Calculated properties

At the DFT (r2SCAN) level, Fe$_{2}$Pt$_{2}$Cu$_{5}$Ni [Pm, No. 6] (remark: doubtful: it includes the strain energy of another functional's geometry) shows an energy of mixing from FePtNi3 and FePtCu3 in the R3m structure of 12.61 meV/atom.